Relaxed structures from a DFT study of Rh at the Σ19 (116)[1-10] symmetric tilt grain boundary in bcc Mo

They can include metastable forms and reference structures, such as a clean host or a free molecule. Learned potentials proposed many of the starting structures, and made any amorphous part.

A slab (Mo107Rh), relaxed in r2SCAN with the first 14 atoms held:
108
Lattice="4.4559 6.867 0 -4.4559 6.867 0 0 0 39.98" pbc="T T F"
Mo -1.113 6.954 18.646
Mo 3.343 6.954 18.646
Mo 1.115 4.88 19.193
Mo 1.115 11.747 19.193
Mo -1.113 2.616 19.312
Mo -1.113 9.483 19.312
Mo 1.115 2.745 20.704
Mo -1.113 4.949 20.741
Mo 1.115 9.612 20.704
Mo -1.113 11.816 20.741
Mo -3.341 7.062 21.288
Mo 1.115 7.062 21.288
Mo -1.113 2.389 22.086
Mo -1.113 9.256 22.086
Mo -1.113 4.172 6.501
Mo -1.113 11.039 6.501
Mo 1.115 1.927 7
Mo 1.115 8.794 7
Mo -1.113 6.517 7.424
Mo 3.343 6.517 7.424
Mo 1.115 4.428 7.796
Mo 1.115 11.295 7.796
Mo -1.113 2.309 8.276
Mo -1.113 9.176 8.276
Mo -3.341 6.997 8.816
Mo 1.115 6.997 8.816
Mo -1.113 4.837 9.398
Mo -1.113 11.704 9.398
Mo 1.115 2.67 9.898
Mo 1.115 9.537 9.897
Mo -1.113 7.357 10.406
Mo 3.343 7.357 10.406
Mo -3.341 5.185 10.885
Mo 1.115 5.185 10.885
Mo -1.113 3.007 11.396
Mo -1.113 9.874 11.396
Mo -3.341 7.706 11.908
Mo 1.115 7.706 11.908
Mo -1.113 5.545 12.44
Mo 3.343 5.545 12.44
Mo 1.115 3.384 12.954
Mo 1.115 10.251 12.954
Mo -1.113 8.072 13.437
Mo 3.343 8.072 13.437
Mo -3.341 5.914 13.975
Mo 1.115 5.915 13.975
Mo -1.113 3.741 14.47
Mo -1.113 10.608 14.47
Mo -3.341 8.429 14.959
Mo 1.115 8.429 14.959
Mo -1.113 6.263 15.511
Mo 3.343 6.263 15.511
Mo 1.115 4.11 16.024
Mo 1.115 10.977 16.023
Mo -1.113 1.898 16.449
Mo -1.113 8.765 16.449
Mo -3.341 6.626 17.088
Mo 1.115 6.626 17.088
Mo -1.113 4.5 17.547
Mo -1.113 11.367 17.547
Mo 1.115 2.258 17.934
Mo 1.115 9.125 17.934
Mo 1.115 4.637 22.434
Mo 1.115 11.505 22.433
Mo -1.112 6.75 22.875
Mo 3.342 6.75 22.875
Mo 1.115 2.025 23.544
Mo 1.115 8.889 23.541
Mo -1.113 4.239 23.961
Mo -1.112 11.106 23.961
Mo -3.341 6.39 24.461
Mo 1.115 6.387 24.464
Mo -1.113 8.549 25.034
Mo 3.343 8.549 25.034
Mo 1.115 3.867 25.514
Mo 1.115 10.735 25.512
Mo -1.114 6.039 26.005
Mo 3.344 6.039 26.004
Mo -3.341 8.199 26.542
Mo 1.115 8.2 26.538
Mo -1.11 3.509 27.029
Mo -1.115 10.376 27.029
Mo -3.341 5.666 27.537
Mo 1.115 5.675 27.556
Mo -1.115 7.831 28.076
Mo 3.345 7.831 28.076
Mo 1.115 3.138 28.589
Mo 1.115 10.002 28.578
Mo -1.101 5.312 29.102
Mo 3.331 5.312 29.102
Mo -3.341 7.468 29.571
Mo 1.115 7.483 29.575
Mo -1.113 2.796 30.086
Mo -1.112 9.663 30.086
Mo 1.115 4.97 30.633
Mo 1.115 11.826 30.586
Mo -1.093 7.125 31.175
Mo 3.323 7.125 31.175
Mo 1.115 2.362 31.658
Mo 1.115 9.296 31.698
Mo -1.173 4.543 32.185
Mo -1.052 11.409 32.185
Mo -3.341 6.658 32.543
Mo 1.115 6.79 32.55
Mo -1.043 2.126 32.992
Mo -1.183 8.993 32.991
Rh 1.115 4.309 33.361
Mo 1.115 11.162 33.487

A slab (Mo107Rh), relaxed in r2SCAN with the first 14 atoms held:
108
Lattice="4.4559 6.867 0 -4.4559 6.867 0 0 0 39.98" pbc="T T F"
Mo -1.113 6.954 18.646
Mo 3.343 6.954 18.646
Mo 1.115 4.88 19.193
Mo 1.115 11.747 19.193
Mo -1.113 2.616 19.312
Mo -1.113 9.483 19.312
Mo 1.115 2.745 20.704
Mo -1.113 4.949 20.741
Mo 1.115 9.612 20.704
Mo -1.113 11.816 20.741
Mo -3.341 7.062 21.288
Mo 1.115 7.062 21.288
Mo -1.113 2.389 22.086
Mo -1.113 9.256 22.086
Mo -1.114 4.18 6.5
Mo -1.114 11.047 6.5
Mo 1.114 1.935 6.999
Mo 1.114 8.802 6.999
Mo -1.114 6.525 7.424
Mo 3.342 6.525 7.424
Mo 1.114 4.435 7.796
Mo 1.114 11.302 7.796
Mo -1.114 2.317 8.276
Mo -1.114 9.184 8.276
Mo -3.342 7.004 8.816
Mo 1.114 7.004 8.816
Mo -1.114 4.844 9.397
Mo -1.114 11.711 9.397
Mo 1.114 2.676 9.897
Mo 1.114 9.543 9.897
Mo -1.114 7.364 10.406
Mo 3.342 7.364 10.406
Mo -3.342 5.192 10.884
Mo 1.114 5.192 10.884
Mo -1.114 3.013 11.396
Mo -1.114 9.88 11.396
Mo -3.342 7.712 11.908
Mo 1.114 7.712 11.908
Mo -1.114 5.55 12.44
Mo 3.342 5.55 12.44
Mo 1.114 3.389 12.954
Mo 1.114 10.256 12.954
Mo -1.114 8.077 13.436
Mo 3.342 8.077 13.436
Mo -3.342 5.919 13.975
Mo 1.114 5.919 13.975
Mo -1.114 3.746 14.47
Mo -1.114 10.613 14.47
Mo -3.341 8.433 14.959
Mo 1.114 8.433 14.959
Mo -1.113 6.267 15.511
Mo 3.342 6.267 15.511
Mo 1.114 4.113 16.023
Mo 1.115 10.98 16.023
Mo -1.113 1.902 16.448
Mo -1.113 8.768 16.448
Mo -3.341 6.628 17.088
Mo 1.115 6.628 17.088
Mo -1.113 4.502 17.548
Mo -1.113 11.369 17.548
Mo 1.114 2.26 17.933
Mo 1.115 9.127 17.933
Mo 1.116 4.637 22.431
Mo 1.114 11.504 22.431
Mo -1.113 6.748 22.876
Mo 3.343 6.747 22.875
Mo 1.115 2.02 23.544
Mo 1.114 8.887 23.544
Mo -1.113 4.236 23.959
Mo -1.113 11.102 23.961
Mo -3.342 6.386 24.459
Mo 1.115 6.386 24.459
Mo -1.113 8.547 25.033
Mo 3.342 8.544 25.035
Mo 1.114 3.863 25.51
Mo 1.115 10.73 25.51
Mo -1.113 6.037 26.002
Mo 3.342 6.036 26.002
Mo -3.341 8.196 26.542
Mo 1.114 8.196 26.542
Mo -1.114 3.505 27.026
Mo -1.114 10.368 27.043
Mo -3.34 5.671 27.538
Mo 1.113 5.671 27.538
Mo -1.114 7.825 28.077
Mo 3.342 7.83 28.075
Mo 1.123 3.123 28.585
Mo 1.105 9.99 28.585
Mo -1.114 5.29 29.085
Mo 3.342 5.3 29.099
Mo -3.338 7.477 29.577
Mo 1.11 7.477 29.577
Mo -1.114 2.797 30.075
Mo -1.114 9.644 30.131
Mo 1.117 4.963 30.585
Mo 1.111 11.83 30.585
Mo -1.114 7.058 31.142
Mo 3.342 7.132 31.166
Mo 1.074 2.445 31.699
Mo 1.154 9.312 31.699
Mo -1.114 11.492 32.142
Mo -1.114 4.555 32.184
Mo -3.313 6.664 32.558
Mo 1.085 6.664 32.558
Rh -1.114 8.94 32.941
Mo -1.114 2.085 32.982
Mo 1.17 4.251 33.446
Mo 1.057 11.118 33.446
